r²SCAN predicts that Sr2Pt3Al4Si (space group P-4m2) has a R(450 nm) of 59 %, a R(550 nm) of 69 %, a R(633 nm) of 67 % and a R(650 nm) of 66 %.

r²SCAN predicts that CaZnGa (space group C2/m) has a R(450 nm) of 57 %, a R(550 nm) of 61 %, a R(633 nm) of 57 % and a R(650 nm) of 57 %.

r²SCAN gives Mg3Au (space group P-3c1) a R(450 nm) of 71 %, a R(550 nm) of 72 %, a R(633 nm) of 70 % and a R(650 nm) of 70 %.

r²SCAN gives ZnPtGe (space group P4/nmm) a R(450 nm) of 57 %, a R(550 nm) of 57 %, a R(633 nm) of 59 % and a R(650 nm) of 60 %.

r²SCAN gives SrGa6 (space group P4/mmm) a R(450 nm) of 61 %, a R(550 nm) of 64 %, a R(633 nm) of 64 % and a R(650 nm) of 64 %.

r²SCAN predicts that Fe₂NbTa (space group Fm-3m) has a R(450 nm) of 54 %, a R(550 nm) of 53 %, a R(633 nm) of 54 % and a R(650 nm) of 55 %.

r²SCAN predicts that Zn3Ga2Al (space group P63/mmc) has a R(450 nm) of 92 %, a R(550 nm) of 93 %, a R(633 nm) of 94 % and a R(650 nm) of 94 %.

r²SCAN gives Ga₂Rh₄MnV (space group P4/mmm) a R(450 nm) of 49 %, a R(550 nm) of 53 %, a R(633 nm) of 53 % and a R(650 nm) of 52 %.

r²SCAN predicts that AlInMg₂ (space group P4/mmm) has a R(450 nm) of 86 %, a R(550 nm) of 86 %, a R(633 nm) of 83 % and a R(650 nm) of 82 %.

r²SCAN gives MnTaZr₂ (space group P4mm) a R(450 nm) of 57 %, a R(550 nm) of 57 %, a R(633 nm) of 59 % and a R(650 nm) of 59 %.

r²SCAN gives rhodarsenide (Rh₂As) a R(450 nm) of 51 %, a R(550 nm) of 51 %, a R(633 nm) of 53 % and a R(650 nm) of 53 %.

r²SCAN gives Zr6SnBi2 (space group P-62m) a R(450 nm) of 37 %, a R(550 nm) of 46 %, a R(633 nm) of 63 % and a R(650 nm) of 64 %.

r²SCAN gives IrNiTi₄ (space group P4/mmm) a R(450 nm) of 53 %, a R(550 nm) of 59 %, a R(633 nm) of 58 % and a R(650 nm) of 57 %.

r²SCAN gives Mg3RhZn8 (space group R3m) a R(450 nm) of 66 %, a R(550 nm) of 67 %, a R(633 nm) of 68 % and a R(650 nm) of 68 %.

r²SCAN predicts that Pt5B2 (space group C2/c) has a R(450 nm) of 43 %, a R(550 nm) of 51 %, a R(633 nm) of 54 % and a R(650 nm) of 55 %.

r²SCAN gives In₂AuIrMg₂Li₂ (space group P-4m2) a R(450 nm) of 32 %, a R(550 nm) of 53 %, a R(633 nm) of 74 % and a R(650 nm) of 77 %.

r²SCAN predicts that Ni₅MgAs₂ (space group Immm) has a R(450 nm) of 49 %, a R(550 nm) of 58 %, a R(633 nm) of 61 % and a R(650 nm) of 61 %.

r²SCAN gives ZnPtMg₂Sr (space group I4mm) a R(450 nm) of 55 %, a R(550 nm) of 71 %, a R(633 nm) of 69 % and a R(650 nm) of 69 %.

r²SCAN+rVV10 predicts that Bi₄Pd₂Ba₃ (space group C2/m) has a R(450 nm) of 42 %, a R(550 nm) of 44 %, a R(633 nm) of 44 % and a R(650 nm) of 45 %.

r²SCAN gives E-phase NiTiSi a R(450 nm) of 51 %, a R(550 nm) of 52 %, a R(633 nm) of 55 % and a R(650 nm) of 54 %.

r²SCAN predicts that Co3NiB4 (space group Pm) has a R(450 nm) of 49 %, a R(550 nm) of 57 %, a R(633 nm) of 60 % and a R(650 nm) of 60 %.

r²SCAN gives Zn₄CuPt₃Ba₂ (space group P-4m2) a R(450 nm) of 49 %, a R(550 nm) of 52 %, a R(633 nm) of 60 % and a R(650 nm) of 61 %.

r²SCAN predicts that Zr₃MgC (space group Cmcm) has a R(450 nm) of 41 %, a R(550 nm) of 40 %, a R(633 nm) of 51 % and a R(650 nm) of 53 %.

r²SCAN predicts that IrTi₆Se₂ (space group P-62m) has a R(450 nm) of 52 %, a R(550 nm) of 59 %, a R(633 nm) of 62 % and a R(650 nm) of 62 %.

r²SCAN predicts that Sc₈C₃OS₃ (space group R-3m) has a R(450 nm) of 35 %, a R(550 nm) of 34 %, a R(633 nm) of 28 % and a R(650 nm) of 28 %.

r²SCAN predicts that Pd₂Sr (space group P6₃/mmc) has a R(450 nm) of 50 %, a R(550 nm) of 52 %, a R(633 nm) of 52 % and a R(650 nm) of 52 %.

r²SCAN predicts that ScTa4S8 (space group P63/mmc) has a R(450 nm) of 33 %, a R(550 nm) of 31 %, a R(633 nm) of 37 % and a R(650 nm) of 36 %.

r²SCAN predicts that Sn₃La₆N₂ (space group I4/mmm) has a R(450 nm) of 41 %, a R(550 nm) of 38 %, a R(633 nm) of 40 % and a R(650 nm) of 40 %.

r²SCAN predicts that ZrNiPdAl (space group P-3m1) has a R(450 nm) of 47 %, a R(550 nm) of 45 %, a R(633 nm) of 40 % and a R(650 nm) of 40 %.

r²SCAN gives Al₃AgMg₂ (space group R-3m) a R(450 nm) of 77 %, a R(550 nm) of 77 %, a R(633 nm) of 75 % and a R(650 nm) of 76 %.

r²SCAN predicts that YScMg (space group Cmcm) has a R(450 nm) of 56 %, a R(550 nm) of 58 %, a R(633 nm) of 57 % and a R(650 nm) of 56 %.

r²SCAN predicts that C15 Mo₂Hf has a R(450 nm) of 63 %, a R(550 nm) of 65 %, a R(633 nm) of 64 % and a R(650 nm) of 64 %.